Crystal & Space group & Case & Functional & Remark & ΔE$_B$(Si 2p) relative to the perfect crystal (initial state, mean of 3 atoms 2.3 Å from the defect centre) [eV] & Si 2p binding energy shift relative to defect-free bulk in the initial-state approximation (single atom 2.9 Å from the defect centre) [eV] & Si 2p binding energy shift from the defect-free crystal in the initial-state approximation, for one atom 3.8 Å from the defect centre (lower value of 2 site types at this distance) [eV] & Si 2p BE(defective) − BE(pristine), initial state only, 3-atom mean for the higher-valued of 2 kinds of site at 3.8 Å from the defect centre [eV] & ΔE$_B$(Si 2p) relative to the perfect crystal (initial state, mean of 3 atoms 4.1 Å from the defect centre) [eV] & ΔE$_B$(Si 2p) relative to the perfect crystal (initial state, mean of 3 atoms 4.4 Å from the defect centre) [eV] \\
\hline
diamond cubic Si & Fd-3m & Pt on Si's site next to interstitial F, charge +1 & r2SCAN meta-GGA & such values missed their lab check; one k-point can split like atoms by about 0.3 eV; the frozen core may make Si's shifts 10 to 20% too large & 0.69 & 0.84 & 0.31 & 0.37 & 0.07 & 0.32 \\